First-principles data

Q: What does HSE06 give for oxygen interstitial close to the amorphous HfO2/amorphous In2O3 interface (depth 2.5 Å in amorphous HfO2 measured from interface 1, bonds to 2 Hf and 1 O in the +2 charge state and to 3 Hf in the -2 state, Fermi energy at the VBM of a-In2O3, referenced to molecular O2) (remark: one site in one model; includes a wider rearrangement of the stack; the defect moves or rebonds away from this site; not converged with the cell's size; its depth differs with its charge; not checked against measurements)?
A: The formation energy (charge -2) is 2.75 eV.

Task: estimate the HISS result for interstitial H near the interface of ZrO2/SiO2 on Si(001) (1.6 Å into the amorphous ZrO2 from interface 3, the second interface of SiO2 with ZrO2, bonded to 1 O at charge +1, bonded to 2 Zr at charge -1, Fermi level at the VBM of Si, against H2 molecules) (remark: one site in one model; not checked against measurements).
Answer: formation energy (charge +1) -0.17 eV